Simulation summary

TcRe2O7(001) surface (I-4m2, no. 119) / r²SCAN / surface energy: 0.9 J/m2
chalcopyrite SnCdSb2(110) surface / r2SCAN+rVV10 / surface energy: 0.6 J/m2
Cd4MgPb2BaO8(110) surface (I4/mmm, no. 139) / r²SCAN (remark: perhaps lowered by a distortion) / surface energy: 0.3 J/m2
PtGeTe(010) surface (Pca21, no. 29) / r2SCAN+rVV10 / surface energy: 0.8 J/m2
Ta4CrSi3 (I4/mcm), (102) surface / r²SCAN / surface energy: 2.7 J/m2
D019 SnFe3(10-10) surface (P63/mmc, no. 194) / r²SCAN / surface energy: 1.2 J/m2
MoC(001) surface (Amm2, no. 38) / r²SCAN / surface energy: 3.3 J/m2
BiIn2BaSb(01-13) surface (P-3m1, no. 164) / r2SCAN+rVV10 / surface energy: 0.6 J/m2
Fe3MnB4(012) surface (Pm, no. 6) / r²SCAN / surface energy: 2.1 J/m2
ordered CuI0.75Br0.25(110) surface (I-42m, no. 121) / r²SCAN / surface energy: 0.1 J/m2
GaInTa2Hf3Si(010) surface (P21/m, no. 11) / r²SCAN / surface energy: 2.3 J/m2
SnFe2CuC2O4F12(10-2) surface (C2/c, no. 15) / r2SCAN+rVV10 / surface energy: 0.6 J/m2
Zn2Y7H10(107) surface (I4/mmm, no. 139) / r²SCAN / surface energy: 1.1 J/m2
CaZnZrS4 (P4122), (100) surface / r²SCAN / surface energy: 0.6 J/m2
CuCr4VOS7 (R3m), (0001) surface / r²SCAN (remark: may be polar) / surface energy: 1.2 J/m2
Mg2SiO4(21-30) surface (P-3m1, no. 164) / r²SCAN / surface energy: 1.7 J/m2
MgAg2SiTe4(101) surface (I-4, no. 82) / r2SCAN+rVV10 / surface energy: 0.4 J/m2
O3-type CrNaS2(10-14) surface (R-3m, no. 166) / r²SCAN / surface energy: 0.5 J/m2
CuFeMn2N(102) surface (P4/mmm, no. 123) / r²SCAN / surface energy: 1.9 J/m2
NiMnAs(111) surface (F-43m, no. 216) / r²SCAN / surface energy: 1.4 J/m2
Cu2BaO4(021) surface (Cmmm, no. 65) / r²SCAN / surface energy: 0.4 J/m2
Nb7Ca9O24(100) surface (P-1, no. 2) / r²SCAN / surface energy: 1.2 J/m2
RhV4(11-1) surface (C2/m, no. 12) / r²SCAN / surface energy: 3.0 J/m2
CsBC2O6(102) surface (I-42d, no. 122) / r²SCAN / surface energy: 0.5 J/m2
MgTcO3 (R3c), (10-14) surface / r²SCAN (remark: may be polar) / surface energy: 1.8 J/m2
Pd2CoTi(221) surface (P4/mmm, no. 123) / PBEsol / surface energy: 2.4 J/m2
As2Te3(01-18) surface (R3c, no. 161) / r2SCAN+D4 (remark: perhaps lowered by a distortion) / surface energy: 0.2 J/m2
NaIn3 (Pm-3m), (211) surface / r²SCAN / surface energy: 0.4 J/m2
Sc3HfIrPt3BiSb3 (R3m), (10-11) surface / PBEsol (remark: may be polar) / surface energy: 1.5 J/m2
GaCu4Mn(01-13) surface (P-3m1, no. 164) / r²SCAN / surface energy: 1.1 J/m2
InAuZn2O4(01-12) surface (R3m, no. 160) / r²SCAN / surface energy: 0.9 J/m2
Ir2NiCo(213) surface (I-4m2, no. 119) / r²SCAN / surface energy: 2.5 J/m2